Computed values

RPBE run on interstitial F at the coincidence interface of NiAl(110) with O-terminated α-quartz SiO2(0001), Γ = 1/1.74 atoms/nm², 15:8 interface supercell, twisted by 30°, SiO2 lattice strained 2.9% and 0.8% (remark: not checked against measurements; an idealized interface, with no sites tried inside the SiO2; the partner has distorted) finished: segregation energy from an interstitial site in bulk NiAl (negative if bound) (most stable site) = -3.82 eV
HSE06 run on polar orthorhombic (Pca2_1) Hf0.5Zr0.5O2, Ge on 6.25% of cation sites, uncompensated O vacancies on 3.12% of O sites, fully relaxed, single Hf15Zr15Ge2O62 SQS (remark: not checked against measurements) finished: mean static permittivity (at fixed strain) = 23.3, mean optical permittivity = 4.58, static permittivity along the long axis a (at fixed strain) = 21.5, static permittivity along b (at fixed strain) = 23.6, static permittivity along the polar axis c (at fixed strain) = 24.7
rev-vdW-DF2 run on bare Ru(0001), ordered monolayer of the alcohol C8H18O (R-OH → RO* + ½ H2, R = octyl) (remark: not checked against measurements; a small difference, which magnifies errors) finished: reaction energy per added molecule (on going from 3.97 to 4.54 per nm², negative if favourable) = -1.7 eV, reaction energy per added molecule (on going from 4.54 to 5.29 per nm², negative if favourable) = -1.0 eV
PBEsol ΔSCF on r²SCAN+rVV10 geometries run on α-cristobalite SiO2(101) surface with 4.9 single silanol groups per nm², surface O atom (bonded to Si, and to Al of the adsorbate; 0.3 Å below the adsorbate-free surface's top heavy atom) beside the adsorbed product of the step O-SiMe3* + Al2Me6 → O-Al2Me5* + SiMe4 (earlier: SiMe3(NMe2) binds at O-H and loses NMe2 as HNMe2), at a coverage of 0.61/nm² (remark: its lab check passed, but had no case like this; the product may have lower forms) finished: core-level O 1s binding energy (from the vacuum level of the adsorbate-free surface, calibrated to one measured line) = 536.66 eV, core-level O 1s binding-energy shift (relative to the substrate's own line) = -1.28 eV
a collision-limit estimate on r²SCAN-D4//PBE0-D3(BJ) run on gas-phase reaction AlH(NMe2)2 → AlH(NMe2) + NMe2 (remark: not checked against measurements) finished: log10 of an upper bound on the high-pressure rate constant in s⁻¹ (200 °C) = -18.8, log10 of an upper bound on the high-pressure rate constant in s⁻¹ (300 °C) = -12.1, log10 of an upper bound on the high-pressure rate constant in s⁻¹ (400 °C) = -7.4
r2SCAN run on amorphous In-Ga-Zn oxide (In:Ga:Zn = 2:1:3), O atom (bonded to 2 In and 2 Zn; 2.98 Å from the defect) at an O vacancy (charge +2; the missing O was bonded to 2 In, 1 Ga and 1 Zn; nearest metals In at 2.4 Å, In at 2.5 Å, Zn at 2.6 Å, Ga at 2.8 Å and Zn at 2.9 Å) (remark: not checked against measurements; a learned potential made the glass; without the cell's charged background, about 0.2 eV higher per unit of positive charge; with the core hole its sign may differ) finished: initial-state O 1s binding-energy shift (relative to its element's mean in the defect-free film) = -0.09 eV, initial-state O 1s binding-energy shift (relative to the same atom without the defect) = 0.26 eV
RPBE//rev-vdW-DF2 run on BHCl2 adsorbed on the Rh(211) surface (remark: the same calculation in rev-vdW-DF2 missed its lab check on binding energies; some starts fell apart, so it may be short-lived) finished: harmonic free energy of adsorption at 10 Pa (200 °C) = 0.15 eV, harmonic free energy of adsorption at 10 Pa (300 °C) = 0.40 eV, harmonic free energy of adsorption at 10 Pa (400 °C) = 0.66 eV
r²SCAN+rVV10 run on adsorbate-free Mo (110) facet, Cl atom (bonded to 3 Mo of the surface; one of 3 alike) of reacted Si(nPr)Cl3 (split into C3H7Si (on Mo) and 3 × Cl (on Mo)), at a coverage of 0.89/nm² (remark: other products may be lower) finished: shortest bond length Cl-Mo (to the surface) = 2.49 Å, longest bond length Cl-Mo (to the surface) = 2.59 Å, height above the adsorbate-free surface's top heavy atom = 2.0 Å
rev-vdW-DF2 run on pseudomorphic Cu/Ta(110) (remark: the same calculation in r2SCAN+rVV10 missed its lab check on wetting) finished: energy per atom to add monolayer 1 from the unstrained bulk metal (negative if it wets) = -0.21 eV, energy per atom to add monolayer 2 from the unstrained bulk metal = 0.14 eV, energy per atom to add monolayer 3 from the unstrained bulk metal = 0.34 eV, change in surface energy from the first monolayer, against the bulk metal = -0.43 J/m², binding energy per atom of the first monolayer against free atoms (positive if bound) = 3.81 eV, energy per atom to bury the first monolayer under the substrate's top layer = 0.96 eV
HSE06 ΔSCF on r²SCAN+rVV10 geometries run on pristine (-111) facet of m-HfO2, Hf atom (bonded to 4 N, and to 2 O of the surface) of intact adsorbed Hf(NMe2)4, at a coverage of 0.76/nm² (remark: its lab check passed, but had no case like this; its calibration, in a metal, may not carry over; less sure for a transition metal in a compound) finished: core-level Hf 4f7/2 binding energy (from the vacuum level of the adsorbate-free surface, calibrated to one measured line) = 20.56 eV
r²SCAN+rVV10 run on fluorine-passivated β-Ga2O3(010) with 11.6 fluorine atoms per nm², ligand transfer F* + Ga(CH3)3 → CH3* + GaF(CH3)2, which hands CH3 to a top Ga atom (originally bonded to 3 F and 2 O), A = 1.37 nm² per surface cell (remark: the product has a lower form; the surface is metastable, as it has a lower form) finished: length of the new C-Ga bond in the product = 1.94 Å
r2SCAN run on amorphous InGaZnO4, In atom (with a share of the trapped electrons; neighbours O at 2.13, 2.15, 2.17 and 2.22 Å; nearest metal Ga at 2.74 Å; 5.53 Å from the defect) at interstitial H (charge -1; as a hydroxyl; nearest metals Ga at 2.5 Å, Ga at 2.7 Å, In at 2.7 Å, Zn at 2.7 Å and Ga at 2.8 Å) (remark: not checked against measurements; a learned potential made the glass; it may ionize in a larger cell; metals trap two of the electrons, and in HSE06 such forms are almost never as stable as charge +1; includes a lasting rearrangement of the glass; without the cell's charged background, about 0.2 eV higher per unit of positive charge; with the core hole its sign may differ) finished: initial-state In 1s binding-energy shift (relative to its element's mean in the defect-free film) = 0.03 eV, initial-state In 1s binding-energy shift (relative to the same atom without the defect) = 0.22 eV